We ran DFT (r2SCAN) on STi2 in #58 and found that its interband ε2 (0.5 eV) is 66, its interband ε2 (0.75 eV) is 51, its interband ε2 (1 eV) is 35, its interband ε2 (1.25 eV) is 31, its interband ε2 (1.5 eV) is 28 and its interband ε2 (2 eV) is 22.
When CoRh2Zr6 in #38 is calculated with DFT (r2SCAN), the resistivity times mean free path along worst axis is 39.6 ×10⁻¹⁶ Ω m².
When Na5O6Te in #12 is calculated with DFT (r2SCAN), the magnetic moment is 0.08 μB/atom.
We ran DFT (r2SCAN) on AgC2LuO6 in #15 and found that its mean Bader charge (Ag) is 0.72 e, its mean Bader charge (Lu) is 2.33 e, its mean Bader charge (C) is 2.38 e and its mean Bader charge (O) is -1.30 e.
When CuLa2S5Sb in #46 is calculated with DFT (r2SCAN), the mean Bader basin volume (La) is 20.5 Å³, the mean Bader basin volume (Cu) is 12.8 Å³, the mean Bader basin volume (Sb) is 20.1 Å³ and the mean Bader basin volume (S) is 24.2 Å³.
When Hg2Mo2TeO9 in P21/c is calculated with DFT (r2SCAN), the energy above hull is 3 meV/atom, the cohesive energy is 4.37 eV/atom, the density is 6.79 g/cm³ and the formation energy with spin-orbit coupling is -1.502 eV/atom.
When O3Pb2 in #31 is calculated with DFT (r2SCAN), the nearest neighbours (Pb–O) is 2.24 Å.
We ran r2SCAN + SOC on F4Pd in #43 and found that its r2SCAN gap with the coupling is 1.29 eV.
When BaCaAgZn in F-43m is calculated with DFT (r2SCAN), the electrons per atom (filled shells, Ba 5p) is 6.0, the band centre from the Fermi level (filled shells, Ba 5p) is -13.77 eV, the electrons per atom (filled shells, Ag 4d) is 9.9, the band centre from the Fermi level (filled shells, Ag 4d) is -4.77 eV, the electrons per atom (filled shells, Zn 3d) is 10 and the band centre from the Fermi level (filled shells, Zn 3d) is -7.31 eV.
We ran r2SCAN+U on F12Fe2Pb3 in #2 and found that its computed least direct gap slope with log volume is 1.31 eV, its log moment slope with log volume is 0.00 and its hydrostatic bulk modulus is 40.5 GPa.
When Nd2Ni2In in P4/mbm is calculated with DFT (r2SCAN), the nearest neighbours (Ni–Ni) is 2.45 Å, the nearest neighbours (Nd–Ni) is 2.90 Å and the nearest neighbours (Ni–In) is 3.01 Å.
When RbBrCl2 in R-3m is calculated with r2SCAN+rVV10, the volume is 29.2 Å³/atom.
We ran DFT (r2SCAN) on Ge2IrPtY in #129 and found that its electrons per atom (filled shells, Y 4d) is 2.0, its band centre from the Fermi level (filled shells, Y 4d) is -2.94 eV, its electrons per atom (filled shells, Ir 5d) is 8.1, its band centre from the Fermi level (filled shells, Ir 5d) is -3.30 eV, its electrons per atom (filled shells, Pt 5d) is 9.0 and its band centre from the Fermi level (filled shells, Pt 5d) is -4.29 eV.
We ran r2SCAN+rVV10 on Bi2Se in #164 and found that its electrons per atom (filled shells, Bi 6s) is 1.9, its band centre from the Fermi level (filled shells, Bi 6s) is -10.41 eV, its electrons per atom (filled shells, Bi 6p) is 2.8, its band centre from the Fermi level (filled shells, Bi 6p) is -2.54 eV, its electrons per atom (filled shells, Se 4p) is 4.6 and its band centre from the Fermi level (filled shells, Se 4p) is -2.42 eV.
When CoInZr in #189 is calculated with DFT (r2SCAN), the field gradient Vzz (Zr) is 3.06 ×10²¹ V/m², the field gradient's asymmetry (Zr) is 0.59, the quadrupole coupling size (Zr) is 13.0 MHz, the highest NQR line (Zr) is 3.69 MHz, the field gradient Vzz (In) is 6.58 ×10²¹ V/m² and the field gradient's asymmetry (In) is 0.27.
We ran hybrid DFT (HSE06) on Ce3B2N4 in Immm and found that its computed band gap is 0.00 eV.
When AsInO4 in #88 is calculated with r2SCAN shifted to the HSE06 gap, the onset of direct absorption at 1 per μm is 3.49 eV, the computed onset above band gap is 0.07 eV, the onset of direct absorption at 10 per μm is 5.11 eV, the direct absorption at 589 nm is 0.00 per μm and the efficiency of an ideal solar cell 0.5 μm thick by direct absorption is 1.2 %.
When NpO6PtSr in #163 is calculated with DFT (r2SCAN), the hole mass (in the ab plane) is 2.1 m_e and the hole mass (along c) is 2.2 m_e.
We ran DFT (r2SCAN) on Cu3Ge4La2Ni in #115 and found that its permittivity at 633 nm (ε1) is -1.3 and its permittivity at 633 nm (ε2) is 15.
When C13H10FNO4S in #7 is calculated with r2SCAN+rVV10, the mean Bader charge (C) is 0.02 e, the mean Bader charge (H) is 0.12 e, the mean Bader charge (O) is -0.93 e, the mean Bader charge (N) is 0.37 e, the mean Bader charge (S) is 2.60 e and the mean Bader charge (F) is -0.68 e.
We ran DFT (r2SCAN) on hilgenstockite (Ca4O9P2) and found that its electron mass (along b) is 0.55 m_e, its electron mass (along a) is 0.57 m_e and its electron mass (along c) is 0.60 m_e.
When CdF4KRb in #107 is calculated with hybrid DFT (HSE06), the computed least direct gap is 6.99 eV and the computed band gap with spin-orbit coupling is 5.86 eV.
When C18H12CoN2S2 in P21/c is calculated with r2SCAN+rVV10, the electron density of states mass is 14 m_e, the effective density of conduction states at 300 K is 1.4e+21 per cm³, the distance to the next conduction band of its spin is 0.00 eV, the hole mass is 2.7 m_e, the hole density of states mass is 4.8 m_e and the effective density of valence states at 300 K is 2.6e+20 per cm³.
We ran hybrid DFT (HSE06) on Ge2VI6 in C2/m and found that its computed band gap is 2.56 eV.